GGA-PBE predicts that GaVCSn (space group P3m1, #156) has a mean atomic volume of 17.3 Å^3/atom.
SevenNet-l3i5 (machine-learned potential) predicts that Ga2AlAs3 (space group Imm2, #44) (-2% biaxial strain in the (001) plane) has a mean atomic volume of 23.3 Å^3/atom.
GLLB-SC gives CdZn3S2Se2 (space group P3m1, #156) an electron effective mass of 0.14 mₑ.
HSE06 hybrid DFT gives SrMg2As2 (space group P-3m1, #164) a theoretical minimum vertical band gap of 2.322 eV.